Calculated properties

Ti5Si3 (space group P63/mcm), Mn5Si3-type structure, in tension along [2-1-10], other stresses relaxed by DFT (r2SCAN) (remark: run without spin, though a magnetic state lies lower at the highest stress) -> Ti-Si bond length (most elongated bond of this type) under a tensile strain of 0% 2.560 Å, Ti-Si bond length (most elongated bond of this type) under a tensile strain of 1% 2.579 Å, Ti-Si bond length (most elongated bond of this type) under a tensile strain of 2.5% 2.608 Å, Ti-Si bond length (most elongated bond of this type) under a tensile strain of 5% 2.657 Å, Ti-Si bond length (most elongated bond of this type) under a tensile strain of 7.5% 2.707 Å, Ti-Si bond length (most elongated bond of this type) under a tensile strain of 10% 2.759 Å